When Li2ScBiS4 in C2/m is calculated with r2SCANh, the theoretical band gap is 2.39 eV.
As measured, Ge3N4 (phase not stated) has a formation enthalpy of -68.2 kJ/mol (298 K). We ran SevenNet-l3i5+D3(BJ) (machine-learned potential) on beta-Ge3N4 and found that its formation energy per atom is -0.19 eV atom⁻¹.
We ran DFT-PBE on a (010) slab of orthorhombic NbSn2 in #70 (9.8 Å film) and found that its work function φ is 4.01 eV.
We ran SevenNet-l3i5 (machine-learned potential) on rhombohedral Ga2NP in #160 and found that its formation energy per atom is -0.17 eV atom⁻¹.
When a neutral Mg vacancy in InGaMgO4 in R3m (28-atom cell, from the pure elements) is calculated with DFT-PBEsol, the defect formation energy is 9.20 eV.
We ran DFT-PBE on a (110) slab of 3C-SiC in #216 (15.4 Å film, hydrogen-capped) and found that its ionization potential (IP) is 5.07 eV.
When a freestanding sheet of In3AlGa2Se4Te2 is calculated with DFT-r2SCAN, the hole effective mass (harmonic mean over directions) is 0.284 m_e and the enthalpy of mixing from the two-dimensional end members In3Ga3Se4Te2 and In3Al3Se4Te2 of the same structure type is -3.135 meV per atom.
When cubic Mg3Ru2 in #213 is calculated with DFT-PBE, the DOS within ~0.4 eV of EF is 0.527 states/eV per atom.
In experiments on MoN (phase not stated), the formation enthalpy is -70 kJ/mol. We ran optB88-vdW on NiAs-type MoN (remark: doubtful: it includes the strain energy of another functional's geometry) and found that its formation energy per atom is -0.32 eV atom⁻¹.
When a (110) slab of chalcopyrite CuGaSe2 (7.9 Å film) is calculated with DFT-PBE (remark: doubtful: it includes the strain energy of another functional's geometry), the E_surf is 0.31 J m⁻².
When honeycomb Na2IrO3 is calculated with MACE-MPA-0 (machine-learned potential), the formation energy per atom is -1.34 eV atom⁻¹.
We ran DFT-PBE on the (010) surface of TiNbSi2 in Immm (4.5 Å film) and found that its work function φ is 3.65 eV.
When As substituting for O (1-fold site) in CSiO4 in I41md (1 in 16) is calculated with revTPSS, the net spin magnetisation per cell is 1 μB and the maximum atom-resolved spin moment is 0.274 μB.
When a (10-10) slab of wurtzite InN in #186 (6.2 Å film) is calculated with DFT-PBE, the E_surf is 1.10 J m⁻².
We ran DFT-PBEsol on substitutional germanium on the arsenic site in CuAu-ordered Ga2AsSb (1 in 8) and found that its lattice constant a is 4.168 angstrom, its lattice constant c is 5.917 angstrom, its avg. dopant–NN distance (4 neighbors) is 2.458 angstrom and its relative change in volume per atom is -0.194 %.
We ran DFT-r2SCAN on substitutional copper on the cobalt site (4-fold site) in cubic Co5O8 in #216 (1 in 10) (remark: doubtful: it includes the strain energy of another functional's geometry) and found that its substitution energy is 1.22 eV.